Simulation summary

GGA-PBEsol predicts that A15 Cr3Ge (uniaxial strain ∥ [110]: -2%) has a density of 8.253 g/cm³, a mean distance to the nearest neighbour of 2.315 Å, a shortest distance from Ge to its first shell of neighbours of 2.493 Å, a longest distance from Ge to its first shell of neighbours of 2.537 Å and a mean transverse strain of 0.546 %. In the lab, unstrained Cr3Ge (cubic, Pm-3n) shows a density of 7.28 g/cm³. GGA-PBE predicts that Ag3Co3Sn2 in #166 has a density of 9.483 g/cm³, a mean distance to the nearest neighbour of 2.586 Å, a lattice constant a of 4.508 Å, a lattice constant c of 22.02 Å and a mean distance from the Co site to its 8 nearest neighbours of 2.688 Å. r²SCAN gives InBGe in P63/mmc a density of 5.782 g/cm³, a mean distance to the nearest neighbour of 2.469 Å, a lattice constant a of 3.519 Å, a lattice constant c of 10.62 Å and a mean distance from the Ge site to its 3 nearest neighbours of 2.031 Å. GGA-PBEsol gives Al3GaSb4 in #8 a density of 4.540 g/cm³, a mean distance to the nearest neighbour of 2.660 Å, a lattice constant a of 14.44 Å, a lattice constant b of 4.355 Å, a lattice constant c of 7.537 Å and a β of the conventional cell of 100.1 °. GGA-PBE predicts that HfNbN2 in R-3m has a density of 11.06 g/cm³, a mean distance to the nearest neighbour of 2.229 Å, a lattice constant a of 3.167 Å, a lattice constant c of 15.52 Å and a mean distance from the Hf site to its 6 nearest neighbours of 2.219 Å. GGA-PBEsol gives CoK2O4Ti in #25 a density of 4.357 g/cm³, a mean distance to the nearest neighbour of 2.066 Å, a lattice constant a of 2.948 Å, a lattice constant b of 4.543 Å, a lattice constant c of 7.086 Å and a mean distance from the Co site to its 6 nearest neighbours of 2.051 Å. GGA-PBEsol predicts that LiNaO6Ta2 in #155 has a density of 7.178 g/cm³, a mean distance to the nearest neighbour of 2.020 Å, a lattice constant a of 5.356 Å, a lattice constant c of 13.62 Å and a mean distance from the Na site to its 12 nearest neighbours of 2.742 Å. PBE+D3(BJ) predicts that Mo2Se7Ta2Te in #156 has a density of 8.100 g/cm³, a mean distance to the nearest neighbour of 2.577 Å, a lattice constant a of 3.379 Å, a lattice constant c of 25.59 Å and a mean distance from the Ta site to its 6 nearest neighbours of 2.585 Å.